r2SCAN meta-GGA predicts that Ta₁₂WO₃₃ (No. 5) has an elastic stiffness C44 of 55.6 GPa, an elastic stiffness C55 of 99.2 GPa, an elastic stiffness C66 of 52.4 GPa, an elastic stiffness C15 of -54.6 GPa, an elastic stiffness C25 of -3.6 GPa and an elastic stiffness C35 of 60.5 GPa.

r2SCAN meta-GGA predicts that CaGeF (No. 166) has an elastic stiffness C11 of 131 GPa, an elastic stiffness C12 of 42.7 GPa, an elastic stiffness C13 of 37.1 GPa, an elastic stiffness C33 of 110 GPa, an elastic stiffness C44 of 46.0 GPa and an elastic stiffness C14 of 6.0 GPa.

r2SCAN+U gives BaMnP₂O₇ (No. 2) an elastic stiffness C24 of 6.2 GPa, an elastic stiffness C25 of 12.6 GPa, an elastic stiffness C26 of 0.7 GPa, an elastic stiffness C34 of 5.2 GPa, an elastic stiffness C35 of -10.2 GPa and an elastic stiffness C36 of 5.4 GPa.

r2SCAN meta-GGA gives TaV₆Mo₂ (No. 12) an elastic stiffness C11 of 288 GPa, an elastic stiffness C12 of 128 GPa, an elastic stiffness C13 of 164 GPa, an elastic stiffness C22 of 313 GPa, an elastic stiffness C23 of 142 GPa and an elastic stiffness C33 of 305 GPa.

r2SCAN+U gives CoSc₂TiO₆ (No. 146) an elastic stiffness C11 of 316 GPa, an elastic stiffness C12 of 165 GPa, an elastic stiffness C13 of 109 GPa, an elastic stiffness C33 of 252 GPa, an elastic stiffness C44 of 71.2 GPa and an elastic stiffness C14 of 13.2 GPa.

r2SCAN+U gives CaCo₄O₈ (No. 12) an elastic stiffness C44 of 114 GPa, an elastic stiffness C55 of 119 GPa, an elastic stiffness C66 of 101 GPa, an elastic stiffness C15 of 15.9 GPa, an elastic stiffness C25 of 18.8 GPa and an elastic stiffness C35 of -15.7 GPa.

r2SCAN+rVV10 gives C₁₄H₁₂CuN₂O₈S₂ (No. 2) an elastic stiffness C44 of 8.2 GPa, an elastic stiffness C55 of 13.5 GPa, an elastic stiffness C66 of 13.7 GPa, an elastic stiffness C14 of -2.8 GPa, an elastic stiffness C15 of -6.2 GPa and an elastic stiffness C16 of 3.7 GPa.

r2SCAN+rVV10 gives C₇H₇CoNO₆ (No. 15) an elastic stiffness C11 of 141 GPa, an elastic stiffness C12 of 48.3 GPa, an elastic stiffness C13 of 16.8 GPa, an elastic stiffness C22 of 115 GPa, an elastic stiffness C23 of 18.7 GPa and an elastic stiffness C33 of 25.5 GPa.

r2SCAN meta-GGA predicts that Y₆MgRu₂ (No. 71) has an elastic stiffness C11 of 88.1 GPa, an elastic stiffness C12 of 38.2 GPa, an elastic stiffness C13 of 43.3 GPa, an elastic stiffness C22 of 85.5 GPa, an elastic stiffness C23 of 42.5 GPa and an elastic stiffness C33 of 106 GPa.

r2SCAN meta-GGA gives Ti₄Ta₂Mo (No. 2) an elastic stiffness C45 of 3.6 GPa, an elastic stiffness C46 of -5.0 GPa and an elastic stiffness C56 of 8.8 GPa.

r2SCAN meta-GGA predicts that Ag₂CuGeS₄ (No. 82) has an elastic stiffness C16 of -1.4 GPa.

r2SCAN meta-GGA predicts that LaMgIrZn2 (Imm2) has an elastic stiffness C44 of 37.5 GPa, an elastic stiffness C55 of 34.5 GPa and an elastic stiffness C66 of 38.2 GPa.